{"formula": "ordered MnS0.5Te0.5", "sg": "No. 166", "case": "uniaxial strain ε = -1.2% along [0001]", "xc": "DFT (PBEsol)", "mean transverse strain [%]": 0.259}
{"formula": "MgO", "sg": "No. 136", "case": "uniaxial strain ε = +1% along [001]", "xc": "DFT (PBEsol)", "mean transverse strain [%]": -0.453}
{"formula": "InGa6Sb7", "sg": "R3m", "case": "-2% uniaxial strain along [11-20]", "xc": "DFT (PBE)", "mean transverse strain [%]": 0.477}
{"formula": "Li2MgZrO4", "sg": "No. 119", "case": "uniaxial strain ε = -0.8% along [001]", "xc": "r2SCAN meta-GGA", "mean transverse strain [%]": 0.136}
{"formula": "MgFeO3", "sg": "No. 148", "case": "uniaxial strain ε = +1% along [0001]", "xc": "DFT (PBEsol)", "mean transverse strain [%]": -0.240}
{"formula": "HfZrO4", "sg": "I41/a", "case": "-0.8% uniaxial strain along [001]", "xc": "DFT (PBE)", "mean transverse strain [%]": 0.079}
{"formula": "YAl3O6", "sg": "No. 146", "case": "uniaxial strain ε = -3.6% along [0001]", "xc": "DFT-LDA", "mean transverse strain [%]": 0.728}
{"formula": "ordered Mg0.25Zn0.75S", "sg": "No. 156", "case": "uniaxial strain ε = -2.4% along [0001]", "xc": "DFT (PBEsol)", "mean transverse strain [%]": 0.686}